Calculated properties

crystal	case	method	remark	result
otherwise clean Si(001)-2×1, strained by −3.0% in its plane	reaction SiH2Cl* → SiHCl* + H* (decomposition of an adsorbed fragment; the group's H moves to a surface Si atom that is two bonds from its site, and its Si atom bonds to a surface Si atom that is two bonds from its site) at the two atoms of one dimer (Si-SiH2Cl and Si-Cl), 2.22 nm² cell	RPBE//r²SCAN+rVV10	r2SCAN+rVV10 missed its lab check on barriers; a state with two lone dangling bonds may have a lower, spin-polarized form; the saddle may be that of another motion	activation energy 1.05 eV; reverse barrier 1.49 eV
amorphous SiO2 with 4.1 OH per nm²	reaction OH* + BuNH2 → C4H10N* + H2O (BuNH2 = butylamine), 1.45 nm² cell	optB88-vdW//r²SCAN+rVV10	r2SCAN+rVV10 missed its lab check on barriers; a lower path may exist; one patch of a glass that a learned potential made; the slab has a lower form	energy barrier with respect to the adsorbed state 1.77 eV; ΔE‡ relative to the separated reactants 0.27 eV